Q: What does r2SCAN+rVV10 give for PbSnO$_3$ [R3c]?
A: The mass per unit volume is 9.21 g/cm3, the decomposition energy (negative if stable) is 39 meV/atom and the cohesive energy per atom is 4.68 eV atom⁻¹.
Experiment gives PbSnO3 (phase not stated) a density of 8.1 g/cm³.

Q: What does r2SCAN+rVV10 give for KMgBr$_3$ [Pnma]?
A: The mass per unit volume is 3.62 g/cm3, the decomposition energy (negative if stable) is -16 meV/atom and the cohesive energy per atom is 3.28 eV atom⁻¹.

Q: What does DFT (r2SCAN) give for AuGe [Cmcm]?
A: The mass per unit volume is 10.70 g/cm3, the decomposition energy (negative if stable) is 127 meV/atom, the cohesive energy per atom is 3.52 eV atom⁻¹ and the DOS at the Fermi level is 0.36 per eV per atom.

Q: What does DFT (r2SCAN) give for Be$_5$PtTe$_6$ [P4$_2$/mmc]?
A: The mass per unit volume is 5.98 g/cm3, the decomposition energy (negative if stable) is 40 meV/atom and the cohesive energy per atom is 3.63 eV atom⁻¹.

Task: estimate the DFT (r2SCAN) result for Li$_2$CaO [P3m1].
Answer: mass per unit volume 1.54 g/cm3, decomposition energy (negative if stable) 83 meV/atom, cohesive energy per atom 3.55 eV atom⁻¹ and DOS at the Fermi level 0.25 per eV per atom

Q: What does DFT (r2SCAN) give for AgZn3 [Pmmn]?
A: The mass per unit volume is 8.54 g/cm3, the decomposition energy (negative if stable) is 1 meV/atom, the cohesive energy per atom is 1.86 eV atom⁻¹ and the DOS at the Fermi level is 0.21 per eV per atom.

Q: What does r2SCAN+rVV10 give for NaSc3S4 [R-3m]?
A: The mass per unit volume is 3.19 g/cm3, the decomposition energy (negative if stable) is 7 meV/atom, the cohesive energy per atom is 5.35 eV atom⁻¹ and the DOS at the Fermi level is 0.40 per eV per atom.

Task: estimate the r2SCAN+rVV10 result for GeSiTe3 [P-31m].
Answer: mass per unit volume 5.54 g/cm3, decomposition energy (negative if stable) 10 meV/atom, cohesive energy per atom 3.34 eV atom⁻¹ and DOS at the Fermi level 0.46 per eV per atom